Simulation summary

r2SCAN meta-GGA gives PaRu₂Au (No. 123) a magnetisation of 0.087 T and a spin polarisation at Fermi level of 19 %. r2SCAN meta-GGA gives SrMg2Ga (P4/nmm) a formation energy of -0.24 eV per atom. r2SCAN meta-GGA gives La₅Au₂Ga (No. 140) a mean Bader charge (La) of 1.09 e, a mean Bader charge (Au) of -1.80 e and a mean Bader charge (Ga) of -1.83 e. r2SCAN meta-GGA predicts that Sr₂Pd₂Sn₃ (No. 12) has a nearest neighbours (Pd–Sn) of 2.74 Å and a nearest neighbours (Sr–Pd) of 3.15 Å. r2SCAN shifted to the HSE06 gap predicts that KEr(SO₄)₂ (No. 14) has a refractive index at 589 nm (along b) of 1.63, a refractive index at 589 nm (nearly perpendicular to the bc plane) of 1.64 and a refractive index at 589 nm (at 10° from c) of 1.66. r2SCAN+rVV10 predicts that Ba₃Ta₂Se₉ (No. 14) has an energy above hull of 0.0 meV/atom, a cohesive energy of 4.92 eV/atom, a density of 6.19 g/cm³ and a formation energy with spin-orbit coupling of -1.512 eV/atom. r2SCAN meta-GGA predicts that Y4AsS3 (I4/mmm) has a band centre from the Fermi level (filled shells, S 3p) of -5.47 eV. r2SCAN meta-GGA predicts that FeAgZn₂ (No. 123) has a largest spin moment within a sphere of 2.81 μB.